At the r2SCAN level, Mg2Ni3Rh in R-3m shows a unscreened plasma energy of free electrons of 4.41 eV, a least unscreened plasma energy over polarisations of 4.18 eV, a lowest plasmon of 11.04 eV, a plasmonic quality −ε1/ε2 at 633 nm of 0.44, a sunlight absorbed by an opaque piece of 32 % and a daylight through a 10 nm film of 25 %.